Calculated properties

Q: What does r2SCAN shifted to the HSE06 gap give for orthorhombic Li7AuN2 (Cmmm)?
A: The refractive index for 589 nm light polarised parallel to the a-axis is 4.63, the refractive index along the b axis at 589 nm is 4.80 and the refractive index along the c axis at 589 nm is 3.25.

Task: estimate the r2SCAN+rVV10 result for tetragonal Sr2MgAg3Bi4 (P-4m2).
Answer: reflectance at 450 nm 50 %, reflectance at 550 nm 45 %, reflectance at 633 nm 44 % and reflectance at 650 nm 43 %

Task: estimate the DFT (r2SCAN) result for HfCrCo4 (F-43m).
Answer: D(EF) with spin-orbit interaction 1.22 per eV per atom and atomisation energy per atom including spin-orbit effects 4.80 eV atom⁻¹

Q: What does DFT (r2SCAN) give for orthorhombic Y4RhPd3 (Pmm2)?
A: The N_4d(EF) of Y in states/(eV·Y atom) is 0.82, the N_4d(EF) of Rh in states/(eV·Rh atom) is 0.27 and the N_4d(EF) of Pd in states/(eV·Pd atom) is 0.10.

Q: What does DFT (r2SCAN) give for monoclinic Zr6C5 (C2/m)?
A: The plasma energy ħω_p is 3.45 eV, the Fermi velocity vF (rms) is 5.24 ×10⁵ m/s, the resistivity–mean free path product (ρλ) is 22.4 ×10⁻¹⁶ Ω m², the lowest free-carrier plasma energy is 2.92 eV, the ωp,max is 3.88 eV and the product of resistivity and electron mean free path along the most favourable axis is 17.9 ×10⁻¹⁶ Ω m².

Task: estimate the hybrid DFT (HSE06) result for rhombohedral TiRuF6 (R-3).
Answer: computed electronic band gap 1.96 eV

Q: What does DFT (r2SCAN) give for orthorhombic Pd3Bi2As (Cmc21)?
A: The Fermi-level density of states is 0.40 per eV per atom.

Q: What does r2SCAN+rVV10 give for trigonal AcIF2 (P-3m1)?
A: The avg. Bader charge (Ac) is 2.36 e, the avg. Bader charge (I) is -0.68 e and the avg. Bader charge (F) is -0.84 e.

Task: estimate the r2SCAN+U result for tetragonal Sr2MnCrO6 (P4/mmm).
Answer: volume magnetization μ0M 0.11 T and spin polarization ratio at the Fermi level -100 %

Q: What does DFT (r2SCAN) give for monoclinic YMg3Ir (P21/m) (remark: metallic, and in good metals electrons carry most of the heat)?
A: The ratio of bulk modulus to shear modulus is 3.33, the longitudinal speed of sound is 3.89 km s⁻¹, the shear sound velocity is 1.80 km s⁻¹, the mean sound velocity vm is 2.03 km s⁻¹, the θ_Debye is 216 K and the κL,min is 0.53 W m-1 K-1.

Q: What does DFT (r2SCAN) give for Ca5Pd2Au (I4/mcm)?
A: The minimum Pd–Pd interatomic distance is 2.73 Å, the shortest Ca–Pd distance is 3.00 Å and the shortest Ca–Au distance is 3.26 Å.

Q: What does r2SCAN with spin–orbit coupling give for orthorhombic BaBi2Nb2O9 (Cmc21)?
A: The spin splitting ΔEVB is 0.00 meV, the conduction-band spin splitting is 0.00 meV and the conduction-band spin-splitting coefficient α is 0.14 eV Å.

Task: estimate the DFT (r2SCAN) result for orthorhombic La3Ni3Ga (Cmcm).
Answer: unscreened plasma energy of the conduction electrons 2.74 eV, minimum unscreened plasma energy over polarizations 2.38 eV, lowest bulk plasmon energy 12.18 eV, quasi-static Q_LSPR (−ε1/ε2) at 633 nm 0.17, solar absorptance αs (opaque) 38 % and VLT (10 nm film) 22 %

Task: estimate the r2SCAN+rVV10 result for C25H30Cl2FeN6O8 (P1).
Answer: energy above the convex hull 431 meV per atom, cohesive energy of the solid 4.58 eV atom⁻¹ and ρ 1.62 g cm⁻³

Task: estimate the DFT (r2SCAN) result for monoclinic Hf6P2S (C2/m).
Answer: plasma energy ħω_p 3.06 eV, Fermi velocity vF (rms) 3.38 ×10⁵ m/s, resistivity–mean free path product (ρλ) 19.1 ×10⁻¹⁶ Ω m², lowest free-carrier plasma energy 2.76 eV, ωp,max 3.33 eV and product of resistivity and electron mean free path along the most favourable axis 16.3 ×10⁻¹⁶ Ω m²

Q: What does DFT (r2SCAN) give for monoclinic PdCuAg (C2/m)?
A: The real part of the dielectric function at 633 nm is -8.8 and the optical dielectric constant (imaginary part, 633 nm) is 14.

Task: estimate the DFT (r2SCAN) result for LiZnBO3 (P-1).
Answer: pressure derivative of the band gap 50.5 meV/GPa, computed derivative of the band gap with respect to ln V -3.39 eV, computed logarithmic volume derivative of the minimum direct bandgap -3.30 eV and bulk modulus under hydrostatic loading 67.1 GPa

Task: estimate the DFT (r2SCAN) result for orthorhombic LaCo2Al10 (Cmcm).
Answer: plasma energy ħω_p 2.71 eV, Fermi velocity vF (rms) 3.65 ×10⁵ m/s, resistivity–mean free path product (ρλ) 27.6 ×10⁻¹⁶ Ω m², lowest free-carrier plasma energy 2.56 eV, ωp,max 2.93 eV and product of resistivity and electron mean free path along the most favourable axis 21.7 ×10⁻¹⁶ Ω m²

Task: estimate the r2SCAN+rVV10 result for monoclinic C4H3N5O3 (P21/c).
Answer: shortest C–H distance 1.09 Å, minimum N–N interatomic distance 1.12 Å, shortest C–O distance 1.22 Å, shortest O–N distance 1.23 Å and shortest C–N distance 1.31 Å

Task: estimate the r2SCAN+rVV10 result for trigonal BaAg2Te2 (P-3m1).
Answer: electron effective mass mn* (density of states) 0.15 m_0, effective density of states in the conduction band at 300 K 1.5e+18 cm^-3, energy separation to the next conduction band 0.29 eV, mh 0.43 m_0, hole DOS mass mdh 0.81 m_0 and effective density of states at the valence band edge at 300 K 1.8e+19 cm^-3

Task: estimate the DFT (r2SCAN) result for HfTiAg2 (P4mm).
Answer: total magnetic moment per atom 0.00 μB per atom

Q: What does DFT (r2SCAN) give for monoclinic La3CuAl (C2/m)?
A: The elastic constant C46 is 5.7 GPa.

Task: estimate the DFT (r2SCAN) result for monoclinic K3Ca2TaO6 (C2/m).
Answer: formation energy -2.72 eV atom⁻¹

Q: What does DFT (r2SCAN) give for tetragonal CaPt2GaGe (P4/nmm)?
A: The Vzz(Ca) is 1.13 ×10²¹ V/m², the EFG asymmetry parameter η at the Ca site is 0.00, the magnitude of the Ca quadrupole coupling constant is 1.12 MHz, the highest Ca NQR frequency is 0.239 MHz, the Vzz(Ga) is -3.25 ×10²¹ V/m² and the EFG asymmetry parameter η at the Ga site is 0.00.

Q: What does DFT (r2SCAN) give for monoclinic K2Li2ThS4 (C2/m)?
A: The formation energy is -1.81 eV atom⁻¹.

Task: estimate the DFT (r2SCAN) result for tetragonal Ru4ZnSi3 (P4/mmm).
Answer: plasma energy ħω_p 6.19 eV, Fermi velocity vF (rms) 6.29 ×10⁵ m/s, resistivity–mean free path product (ρλ) 9.72 ×10⁻¹⁶ Ω m², lowest free-carrier plasma energy 5.97 eV, ωp,max 6.30 eV and product of resistivity and electron mean free path along the most favourable axis 9.48 ×10⁻¹⁶ Ω m²

Task: estimate the r2SCAN+rVV10 result for InZrTe2 (R3m).
Answer: avg. Bader vol. (In) 29.1 Å^3, avg. Bader vol. (Zr) 15.7 Å^3 and avg. Bader vol. (Te) 35.9 Å^3

Q: What does DFT (r2SCAN) give for hexagonal La2PdCuSi2 (P-6m2)?
A: The avg. Bader charge (La) is 1.58 e, the avg. Bader charge (Pd) is -1.11 e, the avg. Bader charge (Cu) is -0.52 e and the avg. Bader charge (Si) is -0.77 e.

Q: What does DFT (r2SCAN) give for AgF3 (P6122)?
A: The ratio of bulk modulus to shear modulus is 2.58, the longitudinal speed of sound is 3.41 km s⁻¹, the shear sound velocity is 1.72 km s⁻¹, the mean sound velocity vm is 1.93 km s⁻¹, the θ_Debye is 238 K and the κL,min is 0.65 W m-1 K-1.

Task: estimate the r2SCAN+U result for FePO4 (I-4).
Answer: hole effective mass in the ab plane 15 m_0

Q: What does DFT (r2SCAN) give for monoclinic FeRh6Al (C2/m)?
A: The total magnetic moment per atom is 0.00 μB per atom.

Task: estimate the DFT (r2SCAN) result for rhombohedral GdScO3 (R-3c).
Answer: ρ 6.58 g cm⁻³
Experiment gives GdScO3 (perovskite, Pnma) a density of 6.638 g/cm³ (from unit-cell volume).